| formula | space group | case | method | local magnetic moment on Fe in the most stable configuration [μ_B] |
|---|---|---|---|---|
| TaSi2 (tantalum silicide) | P6_222 | vacancy-mediated migration of Fe, substitutional on the Ta site, paired with V_Ta | optB86b-vdW on r²SCAN geometries | 0 |